HSE06 gives Al (P31m) (remark: doubtful) a density of states within about 0.4 eV of the Fermi level of 0.401 states/eV per atom.
r²SCAN predicts that a neutral Au-on-Zn antisite in Au4AgZn2Al (R-3m) (32-atom cell) has a density of states within about 0.4 eV of the Fermi level of 0.255 states/eV per atom.
WC predicts that CoZnSb (F-43m) has a density of states within about 0.4 eV of the Fermi level of 0.756 states/eV per atom.
HISS gives TaRhCoZn (I-4m2) a density of states within about 0.4 eV of the Fermi level of 0.244 states/eV per atom.